GGA-PBEsol run on La3SnSb2 (Immm), neutral O interstitial, 30-atom cell finished: density of states within about 0.4 eV of the Fermi energy = 0.574 states/eV per atom
HSE run on AlWNbTi (F-43m, #216), neutral W_Nb center, 32-atom supercell finished: density of states within about 0.4 eV of the Fermi energy = 0.530 states/eV per atom
HISS run on SnNi4Y2Ge3 (P-4m2, #115), neutral Ge_Ni center (site 2 of 3), 30-atom supercell finished: density of states within about 0.4 eV of the Fermi energy = 0.315 states/eV per atom
optB88-vdW run on Pb2Y12As7Sb7 (P-1, #2), near configuration finished: density of states within about 0.4 eV of the Fermi energy = 0.301 states/eV per atom
AM05 run on Sn3Mg (I4/mmm, #139), neutral V_Sn center (site 2 of 2), 32-atom supercell finished: density of states within about 0.4 eV of the Fermi energy = 0.517 states/eV per atom
HSE run on RhPtNi2Ge2 (P4mm) finished: density of states within about 0.4 eV of the Fermi energy = 0.309 states/eV per atom
GGA-PBEsol run on AlNbTiC (P-3m1, #164), neutral V_C center (next to 6 Ti), 32-atom supercell finished: density of states within about 0.4 eV of the Fermi energy = 0.447 states/eV per atom
GGA-PBEsol run on Al5CuHf (P4/mmm, #123), Zn_Cu center, on 1 of 4 sublattice sites finished: density of states within about 0.4 eV of the Fermi energy = 0.443 states/eV per atom